[PBEsol on HSE06 geometries] 4H-carborundum, (B_C + O_i) complex, 4H polytype, charge 0, spin 1/2, on the hexagonal site of C, about Cs symmetry, nucleus: Si with 3 C at 1.87 to 1.89 Å and 1 B at 1.89 Å, 1.89 Å from the atom with the most spin, mean of 2 alike (remark: this charge is never the stable one): Voronoi spin population of the atom = 0.018 electrons
[PBEsol] cubic C (carbon) [Fd-3m], tensile loading in the [211] direction, uniaxial stress state (remark: not checked against measurements): engineering strain corresponding to the ideal tensile strength = 14 %